Calculations on the Ag3Pd4 (017) surface (Immm, no. 71) with RPBE (remark: on (017), next to Pd) yield a RPBE energy barrier for dissociative chemisorption of O2(g) of 0.07 eV, an activation barrier E_a for O2(ads) dissociation calculated with the RPBE functional of 0.53 eV and an O2 dissociation TS energy (RPBE) of 0.074 eV.

Calculations on the PdMnTe4 (100) surface (C2/m, no. 12) with RPBE (remark: on (100), next to Te) yield a RPBE energy barrier for dissociative chemisorption of O2(g) of 0.74 eV, an O2 dissociation TS energy (RPBE) of 0.74 eV and an E_ads(dissociated O2, adjacent fragments, RPBE) of -0.30 eV.

With RPBE, we obtain for the (111) surface of β-MgPd3 (Pm-3m) (remark: on (111)) a RPBE energy barrier for dissociative chemisorption of O2(g) of 0.00 eV.

With RPBE, we obtain for the Zn4Ag7Mg (-121) surface (P-1, no. 2) (remark: on (−121), with the saddle 0.87 eV below the gas) a RPBE energy barrier for dissociative chemisorption of O2(g) of 0.00 eV.